## baddeleyite (zirconium oxide), Co(Zr) center, in its lowest form at each charge
HSE06 results
remark: the supercell may bias an open shell's anisotropy; not checked against measurements
minimum principal component of the elastic dipole tensor, charge state -2, Fermi level at the valence band maximum (positive for expansion): -2.9 eV
middle eigenvalue of the elastic dipole tensor, charge state -2, EF at the valence band maximum (positive for lattice expansion): -1.5 eV
largest eigenvalue of the defect force-dipole tensor at charge -2, with the Fermi level at the valence band edge (positive when the defect expands the lattice): 6.7 eV

## OH-terminated α-quartz SiO2(0001) with 9.7 geminal OH groups per nm², ordered monolayer of the silanetriol C4H12O3Si (O-H* + R-Si(OH)3 → O-Si(OH)2R* + H2O, R = butyl), 3.25 molecules per nm², 2 per cell
BEEF-vdW on rev-vdW-DF2 geometries results
remark: this kind of calculation missed its lab check; such changes were mostly too negative; the silanes aren't cross-linked; includes a rearrangement of the surface
work function change upon coating (vacuum level shift, no band bending): -0.31 eV

## oxygen-vacancy–hydrogen complex near the interface of an amorphous Al2O3 film on amorphous In3GaZn2O8, 5.2 Å into the amorphous Al2O3 from interface 1
r2SCAN results
remark: one site in one model; one charge is only metastable; the passivant doesn't stay bonded at the defect; includes a wider rearrangement of the stack; the same calculation in HSE06 missed its lab check
thermodynamic transition level ε(+3/+1) relative to the valence band maximum of amorphous In3GaZn2O8: 1.99 eV

## amorphous InGaZnO4 of low density (5.53 g/cm³), Ga atom (with a share of the trapped electrons; neighbours O at 1.87, 1.91 and 1.96 Å; nearest metal Zn at 2.61 Å; 1.46 Å from the defect) at an O vacancy (charge 0; the missing O was bonded to 1 In, 1 Ga and 1 Zn; nearest metals Ga at 1.5 Å, Zn at 1.7 Å, In at 2.1 Å, Ga at 2.8 Å and Ga at 3.3 Å)
r2SCAN results
remark: a learned potential made the glass
excess s-electron population in the atomic sphere over that of the same atom in the absence of the defect: 0.10

## amorphous indium-zinc oxide (1:2 In:Zn), O atom (bonded to 2 In and 2 Zn; 2.66 Å from the defect) at interstitial H (charge -1; as H on metal; nearest metals Zn at 1.6 Å, In at 2.3 Å, In at 2.5 Å, Zn at 2.8 Å and In at 3.1 Å)
LAK on r²SCAN geometries results
remark: such values missed their lab check; a learned potential made the glass; the structure isn't a minimum in HSE06; usually not the lowest form at this charge; includes a lasting rearrangement of the glass
electric quadrupole coupling constant C_Q of the O-17 nucleus: 5.54 MHz

## bare Mo(110), reaction [C4H9O3P]H* + MoCl5 → [C4H9O3P]MoCl4* + HCl at a full inhibitor layer of butylphosphonic acid (bound by BuPO3H2 → PC4H10O3* + ½ H2; 5.9 per nm²), 1.54 nm² cell, gas at 10 Pa
transition-state theory on r²SCAN+rVV10 results
remark: not checked against measurements; each molecule is taken to wait as the bound ion; from a constrained structure, not a true saddle; the adsorbed precursor is ionized, so this holds only at about one per cell; the final products' energy is unknown; with estimated vibrations
base-10 logarithm of the per-site net rate in s⁻¹ at 250 °C, assuming no competing reactions: -35.3
base-10 logarithm of the per-site net rate in s⁻¹ at 400 °C, assuming no competing reactions: -26.3
base-10 logarithm of the per-site net rate in s⁻¹ at 550 °C, assuming no competing reactions: -21.6

## Mg-doped monoclinic Hf0.5Zr0.5O2 (P21/c) with Mg on 3.12% of cation sites and charge-compensating vacancies on 1.56% of O sites, clamped to the polar phase's (001) plane at 0% biaxial strain, in its own lowest orientation, one quasi-random Zr16Hf15MgO63 cell
r²SCAN+rVV10 results
remark: not checked against measurements
direction-averaged clamped-strain static permittivity: 18.2
out-of-plane static permittivity at fixed strain, long axis along the film normal and twofold axis in plane: 15.4
orientationally averaged ε∞: 4.69
lowest eigenvalue of the clamped static dielectric tensor: 15.0
intermediate principal static κ at fixed strain: 19.5
maximum principal value of the clamped static dielectric tensor (constant strain): 20.1

## interstitial Ru in amorphous Hf2Si2O5N2, charge +1, Fermi level at mid-gap, mean over cells' lowest sites
r2SCAN results
remark: not checked against measurements; a learned potential made the glass
formation energy in the Ru-rich limit (bulk Ru reference): 2.72 eV
solution energy relative to an isolated Ru atom: -3.55 eV

## β-Si3N4(0001) (NH2: 6.0/nm², NH: 6.0/nm²), reaction N-H* + SiH2(NHtBu)2 → N-SiH(NHtBu)2* + H2 (first ligand exchange), 1.50 nm² cell
r²SCAN+rVV10 results
H-H distance at the transition state (a bond that the reaction forms): 1.10 Å
saddle-point distance R(Si···N) of the bond formed in the reaction: 1.84 angstrom
saddle-point distance R(N···H) of the bond broken in the reaction: 1.25 angstrom
saddle-point distance R(Si···H) of the bond broken in the reaction: 1.91 angstrom
lower limit of the transition-state imaginary vibrational frequency: 1247 cm^-1

## gallium replacing one host atom in the outermost plane of the palladium (100) surface
r²SCAN+rVV10 on rescaled rev-vdW-DF2 geometries results
remark: the same calculation in rev-vdW-DF2 missed its lab check on pure metals
energy change on replacing one palladium atom with gallium drawn from gaseous GaH3 less 3/2 H2, the removed atom going to solid palladium: -3.71 eV
segregation energy relative to the equivalent site 3.9 Å below the surface (negative if this site is favored): 0.06 eV

## Al2O3 bulk phase (space group R-3c), etch reaction 1/2 Al2O3(s) + 3 HCOOH(g) → Al(HCOO)3(g) + 1.5 H2O(g)
RPBE//r²SCAN+rVV10 results
remark: only r2SCAN+rVV10 has a lab check's verdict
energy change of the overall reaction per etched atom: 0.23 eV

## gaseous BiI3, name: bismuth triiodide
ωB97M-V//ωB97X-D3(BJ) results
I 5p contribution to the hole orbital after ionisation without geometry relaxation: 78 %
Bi 6p contribution to the hole orbital after ionisation without geometry relaxation: 13 %
Bi 6s contribution to the hole orbital after ionisation without geometry relaxation: 8 %
r_rms of the orbital vacated on vertical ionisation: 2.7 angstrom

## monocation [TiCl3(H2O)3]⁺ in water solution, octahedral, singlet
B3LYP-D4/C-PCM with no outer waters results
max. harmonic vib. freq.: 3794 cm^-1

## bare Cu(111), (cyclopentadienyl)tris(dimethylamido)hafnium adsorbed on a full inhibitor layer of methanethiol (bound by MeSH → CH3S* + ½ H2; 6.1 per nm²), less one molecule per cell,, 1.48 nm² cell
rev-vdW-DF2//r²SCAN+rVV10 results
remark: not checked against measurements
E_ads of the molecule (negative = bound): -0.77 eV

## gaseous ReO2(NMe2)⁻, doublet, anion of: (dimethylamido)dioxorhenium
ωB97X-D3(BJ) results
centre-to-ligand Re–O distance: 1.725 angstrom
Re–N interatomic distance: 1.975 angstrom
min ∠N-Re-O: 117 deg
widest N–Re–O angle: 118 deg
θ(O–Re–O): 125 deg

## alpha-gallium(III) nitride, Cu(Ga) center, charge -1, spin 1/2, about Cs symmetry, nucleus: Ga with 4 N at 1.90 to 1.96 Å, 3.17 Å from the atom with the most spin, mean of 2 alike
PBEsol on HSE06 geometries results
remark: not a gapped ground state in this method
⁶⁹Ga quadrupole coupling constant: -14.5 MHz
spin density integrated over the atom's Voronoi cell: 0.000 electrons